crystal  system  theory  remark  C_Q(¹⁷O) [MHz]  EFG asymmetry parameter η
InGaZnO4 in the amorphous state  O atom (of a hydroxyl; neighbours Ga at 1.97 Å (which has 5 O), In at 2.15 Å (6 O); H at 0.975 Å; 0.98 Å from the defect) at interstitial H (charge -1; as a hydroxyl; nearest metals Zn at 2.2 Å, Zn at 2.3 Å, Ga at 2.4 Å, In at 2.7 Å and In at 3.0 Å)  HSE06 on r2SCAN geometries  such values missed their lab check; a learned potential made the glass; it may ionize in a larger cell; metals trap two of the electrons, and in HSE06 such forms are almost never as stable as charge +1; includes a lasting rearrangement of the glass; the sign means little, as η is near 1  5.66  0.84